Computed values

When an ordered alloy with Al on 1 of 8 Ga sites in gallium mononitride (GaN) (No. 186) (WZ structure, P3m1 Ga7AlN8 cell, charge state q = 0, tension ∥ [0001], other σij = 0) is calculated with r2SCAN meta-GGA, the minimum Ga–N distance at maximum stress among atoms that are neighbors in the unstrained crystal is 1.95 Å, the length of the longest original Ga–N bond at the stress maximum is 2.24 Å, the minimum Al–N distance at maximum stress among atoms that are neighbors in the unstrained crystal is 1.9 Å and the length of the longest original Al–N bond at the stress maximum is 2.12 Å.